Computed values

Compound; Space group; System; Functional; Result
HfFeNiSi₂; I4̄m2; (100) surface, 7.4 Å film; DFT (PBEsol); surface energy 2.72 J/m²
Mo3Ru2Ni; P-6m2; (11-20) surface, 6.8 Å film; HISS; density of states within about 0.2 eV of the Fermi energy 0.525 states/eV per atom
PbSe₂; I4/mcm; substitutional vanadium impurity at the Pb site, 12.5% V; PBEsol+DMFT; "maximum dynamically screened moment of a d shell in the paramagnetic state 2.975 μB; max. instantaneous d moment 3.157 μB"
Ga₄Al₄TeSe₇; P3m1; V_Se× center (site 7 of 7), 48-atom cell; r2SCAN+D4; "computed maximum bandgap in the neighbourhood of the Fermi energy 0.619 eV; computed HOMO-LUMO gap 0.619 eV"
Pt₃Ni₂Al; Cmmm; (010) surface, 5.8 Å film; DFT (PBEsol); "average nearest-neighbor distance 2.567 angstrom; film thickness t from the outermost nuclear positions 3.913 angstrom; minimum interatomic distance 2.547 angstrom"
CuAsO₂; P1̄; nanosheet, 2 layers; rVV10; hole conductivity effective mass (directional harmonic mean) 0.941 m_e
TlIO4; I41/a; neutral Tl vacancy, 24-atom cell; hybrid DFT (HSE06); "computed maximum bandgap in the neighbourhood of the Fermi energy 3.143 eV; computed HOMO-LUMO gap 0.000 eV"
U₂Ru₂Sn; P4/mbm; (100) surface, 7.5 Å film; DFT (r2SCAN); work function φ 3.20 eV
Ba₂Cu₄SnSb₃; P4̄m2; V_Ba× center, 30-atom cell; DFT (PBEsol); density of states within about 0.4 eV of the Fermi energy 0.393 states/eV per atom
CdZn3S2Se2; Cm; (010) surface, 7.9 Å film; DFT (r2SCAN); ionization potential (IP) 6.14 eV
Ba₅V₅O₁₄; P3̄m1; Br_O center (2-fold site), 1 in 14; DFT (r2SCAN); substitution energy E_sub 3.01 eV
PtAg₅; P4/mmm; (110) surface, 6.0 Å film; DFT (r2SCAN); work function φ 4.48 eV
CoPt₄; R3̄m; (101̄1) surface, 9.4 Å film; DFT (r2SCAN); computed electronic band gap 0.00 eV
TaNiP; Pnma; -; TM; density of states within about 0.4 eV of the Fermi energy 0.338 states/eV per atom
IrAl3; P63/mmc; Pt substituting for Ir, 12.5% Pt; hybrid DFT (HSE06); density of states within about 0.4 eV of the Fermi energy 0.191 states/eV per atom
Mg₂CdS₂Se; Cmc2₁; -; DFT (r2SCAN); "photon energy at which the absorption coefficient reaches 10 μm⁻¹ 4.036 eV; reflectivity R(λ = 589 nm) 15.23 %; real part of the complex refractive index at 589 nm 2.280; k at 589 nm 0.000; real part of the complex refractive index at 193 nm 2.439; k at 193 nm 1.375"